An O atom (bonded to 1 Ga and 2 Zn; 3.10 Å from the defect) at an O vacancy (charge +2; the missing O was bonded to 1 In, 1 Ga and 2 Zn; nearest metals Zn at 1.7 Å, In at 2.3 Å, Ga at 2.5 Å, Zn at 3.1 Å and Zn at 3.3 Å) in amorphous In-Ga-Zn-O (In:Ga:Zn = 1:1:2) was studied in r²SCAN (remark: such values missed their lab check; a learned potential made the glass; includes a lasting rearrangement of the glass), where its oxygen-17 quadrupolar coupling C_Q equals 6.09 MHz and its asymmetry parameter η of the electric field gradient tensor equals 0.24.
A surface Co atom (bonded to H and 9 Co, and to P of the adsorbate; 0.1 Å above the adsorbate-free surface's top heavy atom; one of 2 alike) beside reacted PH3 (split into PH2 (on Co) and H (on Co)) on bare Co(0001) (coverage 1.19 per nm²) was studied in r²SCAN on r²SCAN+rVV10 geometries (remark: other products may be lower), where its net Bader charge of the cobalt atom in the ground state equals 0.01 e, its Bader charge on core-ionised Co, counting the hole's positive charge equals -0.07 e, its m_spin at the Co site (ground state) equals 1.52 Bohr magnetons, its local spin moment of Co in the presence of the core hole equals 0.36 Bohr magnetons and its initial-state Co 2p3/2 CLS range over like atoms (max − min) equals 0.05 eV.
the polar Pca2₁ phase of ZrO2 with 6.25 cat.% Sc and compensating vacancies on 1.56% of O sites ((111) film, +1% biaxial strain, Zr30Sc2O63 SQS cell, homogeneous polarization switching with polar and spacer layers interchanged) was studied in r²SCAN+rVV10 (remark: not checked against measurements), where its energy barrier for polarization reversal equals 28.9 meV per formula unit, its total energy change on polarization reversal with the dopant configuration frozen equals 9.3 meV per formula unit, its spontaneous polarization P_s (half the switched charge along c) equals 46.6 μC/cm² and its spontaneous polarization along the film normal equals 26.8 μC/cm².
Within HSE06 ΔSCF on r²SCAN geometries, an O atom (neighbours Ga at 1.82 Å (which has 4 O), Ga at 1.90 Å (4 O), In at 2.25 Å (5 O), In at 2.56 Å (7 O); 2.57 Å from the defect) at an O vacancy (charge +2; the missing O was bonded to 2 In and 1 Ga; nearest metals Ga at 2.5 Å, In at 2.5 Å, In at 2.6 Å, Ga at 2.7 Å and In at 3.4 Å) in amorphous indium gallium oxide with an atomic In:Ga ratio of 1:1 (remark: not checked against measurements; a learned potential made the glass; without the cell's charged background, about 0.2 eV higher per unit of positive charge) is found to have an O 1s core-level shift (CLS) from the mean O binding energy in the pristine film of 0.97 eV.
The etch step (*Si)2GeF2 + F2(g) → (*Si)GeF3 + *SiF (F2 breaking the Ge-Si back bond; once the site has reacted with 1 F2; Ge in place of the reacting Si atom) on (2×1)-reconstructed Si(100) carrying one F on every dimer atom (1.18 nm² slab cell) was studied in r²SCAN+rVV10 (remark: not checked against measurements), where its ΔE_rxn (separated reactants → product, most favourable site found) equals -6.89 eV.
SiCl(CH3)3 adsorbed on Ni(111) was studied in r²SCAN+rVV10//rev-vdW-DF2 (remark: the same calculation in rev-vdW-DF2 missed its lab check), where its adsorbate binding energy (negative = attractive) equals -0.70 eV and its formation energy relative to CH4(g), SiH4(g), HCl(g) and H2(g) equals -1.04 eV.
A Hf atom (bonded to 4 Cl, and to 2 O of the surface) of intact adsorbed HfCl4 on amorphous HfO2 with 6.7 OH per nm² (coverage 0.84 per nm²) was studied in HSE06 ΔSCF on r²SCAN+rVV10 geometries (remark: not checked against measurements; one small patch, and a learned potential made the glass; less sure for a transition metal in a compound), where its Hf 4f7/2 binding energy shift relative to Hf bonded to 4 Cl in gas-phase HfCl4 equals -2.46 eV.
Within HSE, interstitial F in HfZrO4 [P-1] (an ordered alloy) (remark: a lower state may be missing; the guest may have taken a host atom's site; the host's gap may be too narrow; this method missed its lab check) is found to have a (+/−) CTL above the VBM of 1.93 eV and a (+/−) CTL below the CBM of 3.52 eV.